According to DFT (LDA), GaIn₂N₃ [#156] (remark: doubtful: it includes the strain energy of another functional's geometry) has a formation enthalpy of -0.32 eV/atom. According to SevenNet-0 (machine-learned potential), ordered AgAuS₀.₅Se₀.₅ [#38] has a formation enthalpy of 0.02 eV/atom. According to RPBE, SnNbSr₂O₆ [#12] (remark: doubtful: it includes the strain energy of another functional's geometry) has a formation enthalpy of -2.31 eV/atom. According to PBE+D3(BJ), Ga4TeSe2S [P3m1] has a formation enthalpy of -0.50 eV/atom. According to revTPSS, gamma-Ni₃Mo (remark: doubtful: it includes the strain energy of another functional's geometry) has a formation enthalpy of -0.10 eV/atom. According to DFT (LDA), ordered LuGa₀.₅Al₀.₅O₃ [#187] has a formation enthalpy of -3.38 eV/atom. According to PBE+U, GaMnHgF₆ [#150] has a formation enthalpy of -2.46 eV/atom. At the DFT-PBE level, AgBS₂ [#122] shows a formation enthalpy of -0.23 eV/atom.